Calculated properties

| compound | symmetry | theory | remark | CBM effective mass [m0] |
|---|---|---|---|---|
| LiCu2SbS4 | I-4 | HSE | doubtful | 0.26 |
| RbNaZn₂P₂ | P3̄m1, trigonal | r²SCAN | doubtful | 0.18 |
| LiAgAl₂Se₄ | I4̄2m, tetragonal | SCAN | - | 0.22 |
| CsFeF6 | R-3m | GGA-PBEsol | doubtful | 5.57 |
| In₂Ga₃AlP₂As₄ | P1, triclinic | GGA-PBEsol | - | 0.06 |
| Ag4Br3I | I-42m | DFT-LDA | - | 0.15 |
| Mg2Nb2Se7 | C2/m | HISS+SOC | - | 0.40 |
| Li₂MgZnAs₂ | P4̄m2, tetragonal | GGA-PBEsol | - | 0.09 |
| Sc₂Ga₃AlN₆ | Cmmm, orthorhombic | r²SCAN | - | 0.27 |
| Bi₂OTe₂ | C2/m, monoclinic | HSE06+D3(BJ) | - | 0.14 |
| Ag₂AcScSe₄ | P2/m, monoclinic | HSE | - | 0.53 |
| Zn₂SiO₄ | I4̄2m, tetragonal | vdW-DF | - | 0.35 |
| Rb₂VCl₃F | Immm, orthorhombic | r²SCAN | not the ground state; doubtful | 1.01 |
| In₃BiTa₄O₁₆ | P1, triclinic | r²SCAN | - | 1.36 |
| Mg₃Cd₃Se₂Te₄ | P3m1, trigonal | r²SCAN | - | 0.16 |
| AlB₃SbAs₃ | Pm, monoclinic | DFT-LDA | doubtful | 0.43 |
| LiCaBO3 | P-1 | r2SCAN+D3(BJ)-ATM | - | 0.57 |
| Cd2Sn2S3Se | R3m | optB88-vdW | doubtful: the gap is so narrow that the bands may be inverted | 0.19 |
| Cs2Rb2Au2HCl | P2/m | HISS | - | 0.59 |
| ZrMn2O6 | P-31m | HSE | not the ground state; doubtful | 1.08 |
| InAlB2N4 | Pm | GGA-PBEsol | - | 0.37 |
| PbGa₂Te₄ | Cccm, orthorhombic | MS0 | - | 0.25 |
| CaCdZn₂Te₄ | P4̄m2, tetragonal | GGA-PBEsol | - | 0.12 |
| CuNb₂O₆ | P1̄, triclinic | r²SCAN | not the ground state; doubtful | 2.29 |